Computed values

With HISS, we obtain for N_O near the a-HfO₂/a-SiO₂ interface (a-HfO₂ side, 1.3 Å from interface 1, site with 3 Hf nearest neighbors) (remark: one site in one model; includes a wider rearrangement of the stack; the same calculation in HSE06 missed its lab check) a +2/-1 trap level above the valence band edge of amorphous HfO₂ of 2.70 eV.